{"compound": "Ru", "space_group": "P63/mmc", "system": "P migration by the interstitial mechanism, in the slowest direction, within the (001) plane", "method": "PBEsol + harmonic transition-state theory on rescaled r²SCAN geometries and vibrations", "remark": "not checked against measurements; the small cell strains the interstitial, raising its energy; the small cell strains the saddle, raising its energy; most of the impurity would be trapped at vacancies, so a measured diffusivity would be lower", "log₁₀ D (D in m²/s) at 100 °C": -20.9, "log₁₀ D (D in m²/s) at 400 °C": -14.3, "log₁₀ D (D in m²/s) at 800 °C": -11.2, "Arrhenius activation energy Ea of diffusion at 400 °C [eV]": 1.10, "log10 of the diffusion pre-exponential factor D0 (m²/s) at 400 °C": -6.1}
{"compound": "W (tungsten)", "space_group": "Pm-3n, cubic", "system": "interstitial F diffusion", "method": "r²SCAN+rVV10 + harmonic transition-state theory on rescaled r²SCAN geometries and vibrations", "remark": "not checked against measurements", "log₁₀ D (D in m²/s) at 100 °C": -15.1, "log₁₀ D (D in m²/s) at 400 °C": -11.4, "log₁₀ D (D in m²/s) at 800 °C": -9.7, "Arrhenius activation energy Ea of diffusion at 400 °C [eV]": 0.62, "log10 of the diffusion pre-exponential factor D0 (m²/s) at 400 °C": -6.7}